zinc blende BeS [#216], Ge at the S position (Ge$_{\mathrm{S}}$), 1 in 27 / mBEEF (remark: doubtful: it includes the strain energy of another functional's geometry) / substitution energy: 5.94 eV
gamma-InSe, Be at the In position (Be$_{\mathrm{In}}$) (site 1 of 2), 1 in 14 / HSE06+D3(BJ) (remark: doubtful: it includes the strain energy of another functional's geometry) / substitution energy: 0.85 eV
Al$_{4}$Ir$_{3}$Ru$_{3}$Ti$_{2}$ [#44], Rh at the Ir position (Rh$_{\mathrm{Ir}}$) (next to 6 Al, 4 Ir, 2 Ru and 2 Ti), 1 in 6 / optB88-vdW (remark: doubtful: it includes the strain energy of another functional's geometry) / substitution energy: -0.16 eV
beta1-AlCu$_{3}$, Pd at the Al position (Pd$_{\mathrm{Al}}$), 1 in 8 / r²SCAN+rVV10 (remark: doubtful) / substitution energy: 0.56 eV